{"compound": "a single Ag adatom at a B step (with a triangular microfacet) of Zn(0001)", "method": "transition-state theory on RPBE with r²SCAN+rVV10's prefactor", "remark": "the same calculation in r2SCAN+rVV10 missed its lab check on barriers", "hop frequency per pathway along the bottom of the step at 25 °C [s⁻¹]": 7.5e+07, "hop frequency per pathway along the bottom of the step at 100 °C [s⁻¹]": 5.7e+08, "hop frequency per pathway along the bottom of the step at 250 °C [s⁻¹]": 5.8e+09, "hop frequency per pathway along the bottom of the step at 400 °C [s⁻¹]": 2.1e+10}
{"compound": "bare cubic TaN(100), distorted", "system": "N atom (bonded to 3 C, and to Ta of the surface) of intact adsorbed NMe3, coverage 0.65 per nm²", "method": "RPBE ΔSCF on r²SCAN+rVV10 geometries", "remark": "not checked against measurements; the thin slab distorts; the surface is metastable, as it has a lower form; the slab is probably too thin, so it may be 0.4 eV off; the hole is probably overscreened in this small cell", "core-level N 1s binding-energy shift (relative to N bonded to 3 C in gaseous NMe3, after adding the adsorbate-free surface's work function) [eV]": -0.09}